Crystal & Space group & Method & Inverse range of the screening [Å⁻¹] \\
\hline
H4La2Se & R-3m, No. 166 & a fit to the RPA's screening (on r²SCAN's bands) & 1.29 \\
CdTe5Zn4 & P3m1, No. 156 & a fit to the RPA's screening (on r²SCAN's bands) & 1.16 \\
BiO4Ta & Pnna, No. 52 & a fit to the RPA's screening (on r²SCAN's bands) & 1.35 \\
Ca3La4O9 & Cc, No. 9 & a fit to the RPA's screening (on r²SCAN's bands) & 1.42 \\
Mg3Nb2O8 & C2/c, No. 15 & a fit to the RPA's screening (on r²SCAN's bands) & 1.42 \\
Cd2GeSiP4 & I-4 & a fit to the RPA's screening (on r²SCAN's bands) & 1.23 \\
Li4O8Sn3 & P4_132, No. 213 & a fit to the RPA's screening (on r²SCAN's bands) & 1.37 \\
orthorhombic CaHfO3 & Pnma & a fit to the RPA's screening (on r²SCAN's bands) & 1.44 \\
2H-GaS & - & a fit to the RPA's screening (on r²SCAN's bands) & 1.24 \\
defect chalcopyrite Ga2HgSe4 & - & a fit to the RPA's screening (on r²SCAN's bands) & 1.20 \\
Cd3S4Zn & P-43m, No. 215 & a fit to the RPA's screening (on r²SCAN's bands) & 1.24 \\
O5Pb3Ti & P2_1, No. 4 & a fit to the RPA's screening (on r²SCAN's bands) & 1.26 \\